## the aqueous cleavage of the Si-N bond of Si(NHSiH3)2F-NHSiH3 (a cluster model of silicon nitride) by OH⁻ with N(CH3)4⁺, 3 further explicit waters, etchant at 1 mol/L, its parts already together, associative path
ωB97M-V/C-PCM//B3LYP-D4 results
remark: this method missed its lab check
G(reactant complex) − G(separated reactants) at 25 °C: 18.1 kJ/mol
activation free energy from the separated reactants to the first transition state (Si–O bond formation) at 25 °C: 32.5 kJ/mol
relative Gibbs energy of intermediate 1 (adduct, 25 °C, separated reactants = 0): -30.5 kJ/mol
Gibbs energy ΔG of the 2nd intermediate (addition complex) relative to the infinitely separated reactants at 25 °C: 17.3 kJ/mol
Gibbs energy of the third activated complex (breaking of the Si-N bond and transfer of H) minus that of the separated reactants at 25 °C: 25.7 kJ/mol
free energy of the product complex with respect to the isolated reactants at 25 °C: -38.3 kJ/mol

## aqueous oxidation of the Si-H bond of Si(BH3⁻)(SiH3)(OH)-H (a cluster model of silicon with boron) by HO2⁻, reactants plus 3 explicit H2O, etchant conc. 1 M, multistep oxidative route
ωB97M-V/SMD//B3LYP-D4 results
remark: this method missed its lab check; continuum solvation is poor at so high a charge
G(reactant complex) − G(separated reactants) at 25 °C: 17.4 kJ/mol
activation free energy from the separated reactants to the first transition state (Si–O bond formation) at 25 °C: 43.1 kJ/mol
Gibbs free energy of the intermediate (adduct) relative to the separated reactants at 25 °C: 39.8 kJ/mol
Gibbs free energy change from the separate reactants to transition state 2 (O–H bond formation, Si–H and O–O bond rupture, H transfer) at 25 °C: 92.3 kJ/mol
free energy of the product complex with respect to the isolated reactants at 25 °C: -421.3 kJ/mol

## aqueous-phase hydrolysis of the Si-N linkage by H$_{3}$O⁺ in the Si(OH)$_{3}$-N(CH$_{3}$)$_{2}$ cluster representing SiCN, 3 additional explicit water molecules, 1 M etchant, associative mechanism
PBE0-D3(BJ)/SMD//B3LYP-D4 results
remark: this method missed its lab check
G(reactant complex) − G(separated reactants) at 25 °C: -28.5 kJ/mol
activation free energy from the separated reactants to the first transition state (Si–O bond formation) at 25 °C: -8.7 kJ/mol
Gibbs free energy of the intermediate (adduct) relative to the separated reactants at 25 °C: -14.7 kJ/mol
ΔG$_{TS2}$ (Si-N breaking + 4 H transfers, T = 25 °C, relative to the free reactants): 4.0 kJ/mol
free energy of the product complex with respect to the isolated reactants at 25 °C: -96.9 kJ/mol

## aqueous cleavage of the Si-O bond of Si(CH3)3-OSi(OH)3 (a cluster model of a silylated oxide or low-k film) by NH2OH (by its O), direct reaction in 1 M etchant without forming an adduct, 3 extra explicit solvent waters
PBE0-D3(BJ)/SMD//B3LYP-D4 results
remark: this method missed its lab check
G(reactant complex) − G(separated reactants) at 25 °C: 11.7 kJ/mol
Gibbs energy of the transition state relative to the separated reactants (Si-O forms and Si-O breaks, 25 °C): 121.4 kJ/mol
free energy of the product complex with respect to the isolated reactants at 25 °C: 34.8 kJ/mol

## Si–Si bond cleavage in SiH(SiH$_{3}$)$_{2}$-SiH$_{3}$ (a cluster model of silicon) via acid hydrolysis with aqueous H$_{3}$O⁺, direct reaction in 1 M etchant without forming an adduct, 3 extra explicit solvent waters
LC-ωPBE-D3(BJ)/SMD//B3LYP-D4 results
remark: this method missed its lab check; probably too high, as the hydronium must stay beside the bond
G(reactant complex) − G(separated reactants) at 25 °C: 31.3 kJ/mol
free-energy barrier from the separated reactants for Si–O bond formation and Si–Si bond cleavage with 2 hydrogen transfers at 25 °C: 198.7 kJ/mol
free energy of the product complex with respect to the isolated reactants at 25 °C: 5.1 kJ/mol

## the aqueous cleavage of the Ge-O bond of GeCl3-OGeH3 (a cluster model of GeO2) by HF2⁻, 3 further explicit waters, etchant at 1 mol/L, associative path
r2SCAN-D4/SMD//B3LYP-D4 results
remark: this method missed its lab check
G(reactant complex) − G(separated reactants) at 25 °C: 29.6 kJ/mol
relative Gibbs energy of intermediate 1 (adduct, 25 °C, separated reactants = 0): -3.4 kJ/mol
free energy of the second transition state (Ge–O bond formation and hydrogen transfer) with respect to the isolated reactants at 25 °C: 11.3 kJ/mol
Gibbs energy ΔG of the 2nd intermediate (addition complex) relative to the infinitely separated reactants at 25 °C: -13.0 kJ/mol
G(TS3, 2 H transfers) − ΣG(isolated reactants) at 25 °C: -11.5 kJ/mol
ΔG(INT3, adduct) vs. separated reactants at 25 °C: -11.7 kJ/mol

## Si–Si oxidation in Si(SiH$_{3}$)(OH)F–SiH$_{3}$ (Si cluster model) by CH3COOOH(aq), reactants plus 3 explicit H2O, etchant conc. 1 M, multistep oxidative route
r2SCAN-D4/SMD//B3LYP-D4 results
remark: this method missed its lab check
G(reactant complex) − G(separated reactants) at 25 °C: 14.9 kJ/mol
ΔG‡(TS1) vs. separated reactants (Si–O formation + H transfer, 25 °C): 33.7 kJ/mol
Gibbs free energy of the intermediate (adduct) relative to the separated reactants at 25 °C: 30.6 kJ/mol
TS2 free energy at 25 °C referenced to infinitely separated reactants (Si-O bond making, Si-Si and O-O bond breaking): 22.5 kJ/mol
free energy of the product complex with respect to the isolated reactants at 25 °C: -522.0 kJ/mol

## aqueous cleavage of the Si-O bond of SiF3-OSi(CH3)3 (a cluster model of a silylated oxide or low-k film) by water, associative mechanism, in pure water, 3 extra water molecules treated explicitly
ωB97M-V/C-PCM//B3LYP-D4 results
remark: this method missed its lab check
G(reactant complex) − G(separated reactants) at 25 °C: 29.2 kJ/mol
Gibbs energy of the first transition state relative to the separated reactants (2 Si-O bonds form, 25 °C): 79.8 kJ/mol
relative Gibbs energy of intermediate 1 (adduct, 25 °C, separated reactants = 0): 40.2 kJ/mol
free energy of the second transition state (Si–O bond breaking and hydrogen transfer) with respect to the isolated reactants at 25 °C: 60.9 kJ/mol
Gibbs energy ΔG of the 2nd intermediate (addition complex) relative to the infinitely separated reactants at 25 °C: 39.8 kJ/mol
free energy of the third activated complex (H transfer) relative to the sum of the individual reactant free energies at 25 °C: 37.9 kJ/mol

## Si–N bond cleavage in Si(CH$_{2}$SiH$_{3}$)(OH)$_{2}$-NHSiH$_{3}$ (a cluster model of SiCN) by HF together with H$_{3}$O⁺ in aqueous solution, explicit solvation by 3 extra waters, 1 molar etchant in preassociated form, associative channel
r2SCAN-D4/SMD//B3LYP-D4 results
remark: this method missed its lab check
G(reactant complex) − G(separated reactants) at 25 °C: 11.9 kJ/mol
activation free energy from the separated reactants to the first transition state (Si–F bond formation) at 25 °C: 25.2 kJ/mol
Gibbs free energy of the intermediate (adduct) relative to the separated reactants at 25 °C: -9.7 kJ/mol
ΔG‡(TS2) with respect to the separated reactants for Si–N bond scission at 25 °C: -4.6 kJ/mol
free energy of the product complex with respect to the isolated reactants at 25 °C: -66.8 kJ/mol

## Ge–Si hydrolysis (cluster: GeH(GeH$_{3}$)(SiH$_{3}$)-SiH$_{3}$, model for: SiGe, reagent and solvent: water), direct reaction in pure water with 3 more waters included explicitly, no intermediate adduct
r2SCAN-D4/SMD//B3LYP-D4 results
remark: this method missed its lab check
G(reactant complex) − G(separated reactants) at 25 °C: 18.9 kJ/mol
free energy of activation for step 1 (Ge-Si bond rupture with Ge-O bond formation) relative to the separate reactants at 25 °C: 200.6 kJ/mol
Gibbs free energy of the intermediate (bond cleaved, new group on the central atom) relative to the separated reactants at 25 °C: 188.1 kJ/mol
free energy of the product complex with respect to the isolated reactants at 25 °C: 36.8 kJ/mol

## aqueous-phase hydrolysis of the Ga-N linkage by H$_{3}$O⁺ in the Ga(OH)$_{2}$(H$_{2}$O)-NHGa(OH)$_{2}$(H$_{2}$O) cluster representing GaN, hydrolysis reaction, 3 additional explicit waters, etchant concentration 1 mol/L
PBE0-D3(BJ)/SMD//B3LYP-D4 results
remark: this method missed its lab check; includes the metal's uptake of water; the metal may hold too few waters; forms with a further bridge, which can be much lower, were left out
G(reactant complex) − G(separated reactants) at 25 °C: -24.3 kJ/mol
free energy barrier to Ga–N bond breaking measured from the isolated reactants at 25 °C: 35.9 kJ/mol
free energy of the product complex with respect to the isolated reactants at 25 °C: -53.8 kJ/mol

## aqueous cleavage of the Ge-Ge bond of Ge(GeH3)(OH)2-GeH3 (a cluster model of germanium) by acid hydrolysis with H3O⁺, direct reaction in 1 M etchant without forming an adduct, 3 extra explicit solvent waters
r2SCAN-D4/SMD//B3LYP-D4 results
remark: this method missed its lab check; probably too high, as the hydronium must stay beside the bond
G(reactant complex) − G(separated reactants) at 25 °C: 12.3 kJ/mol
Gibbs energy of the transition state relative to the separated reactants (Ge-O forms, Ge-Ge breaks and H transfer, 25 °C): 166.2 kJ/mol
free energy of the product complex with respect to the isolated reactants at 25 °C: 14.8 kJ/mol